Calculated properties

HSE06 on r2SCAN geometries predicts that an O atom (bonded to 1 In, 1 Ga and 2 Zn; 3.02 Å from the defect) at an O vacancy holding one H (charge -1; as H on metal; the missing O was bonded to 1 In and 3 Ga; nearest metals Ga at 2.0 Å, Ga at 2.2 Å, Ga at 2.5 Å, In at 2.5 Å and In at 2.9 Å) in a-InGaZnO4 (remark: such values missed their lab check; a learned potential made the glass; metals trap two of the electrons, and in HSE06 such forms are almost never as stable as charge +1) has a ¹⁷O NMR quadrupolar coupling parameter C_Q of 3.20 MHz.